DFT results

Compound  Symmetry  Functional  Result
ScNb5C5  C2/m  DFT-r2SCAN  formation energy per atom -0.70 eV per atom
PtCu₂Zn₄  I4/mmm  DFT-r2SCAN  DOS at E_F with SOC 0.25 per eV per atom; E_coh (SOC) 2.91 eV per atom
CaSeO₃  P2₁/c  DFT-r2SCAN  elastic stiffness C11 86.7 GPa; elastic stiffness C12 36.9 GPa; elastic stiffness C13 23.2 GPa; elastic stiffness C22 162 GPa; elastic stiffness C23 36.4 GPa; elastic stiffness C33 149 GPa
CrWF6  R-3  r²SCAN+U  basal-plane hole effective mass 9.0 mₑ; hole effective mass along the c axis 5.8 mₑ
LaMg₂Au₂Zn₂  R3̄m  DFT-r2SCAN  Zn 3d orbital occupancy per atom 10; zinc 3d band centre (filled states only, Fermi level at zero) -7.47 eV
TlInH  P1  r²SCAN+rVV10  DOS at E_F with SOC 0.24 per eV per atom
NaTaBr₆  R3̄  r²SCAN with spin–orbit coupling  valence-band spin splitting Δ_v 0.00 meV; coefficient α of the SOC-induced valence-band spin splitting 0.00 eV Å; spin-splitting energy ΔE (CB) 0.00 meV; spin-splitting parameter α of the conduction band 0.00 eV Å
BaLaAgTeS₂  Cmcm  r²SCAN+rVV10  E above hull 91 meV per atom; cohesion energy 4.81 eV per atom; density 5.27 g/cm³; formation enthalpy with spin-orbit coupling -1.763 eV per atom
MnCoZnGa  I4̄2m  DFT-r2SCAN  DOS at the Fermi level 0.35 per eV per atom
CrFe5Co6  Immm  DFT-r2SCAN  magnetic moment on the chromium atom 2.36 μ_B
VMnRuSi  F4̄3m  DFT-r2SCAN  compression modulus 279 GPa
Ba₂Pd₂Au  Immm  DFT-r2SCAN  R at λ = 450 nm 42 %; R at λ = 550 nm 41 %; R at λ = 633 nm 48 %; R at λ = 650 nm 48 %